Calculated properties

hydroxylated m-HfO2(-111) with terminal and bridging OH coverages of 2.3 and 2.3 nm⁻², surface Hf atom (bonded to 7 O, and to N of the adsorbate; 1.9 Å below the adsorbate-free surface's top heavy atom) beside reacted W(NtBu)2(NMe2)2 (turned into C12H31N4OW (with OH from the slab, on Hf and O)), surface concentration Γ = 0.57 nm⁻²; PBEsol ΔSCF on r2SCAN+rVV10 geometries (remark: its lab check passed, but had no case like this; its calibration, in a metal, may not carry over; other products may be lower; less sure for a transition metal in a compound); BE(Hf 4f7/2) relative to E_vac of the surface prior to adsorption (single-line experimental calibration): 21.09 eV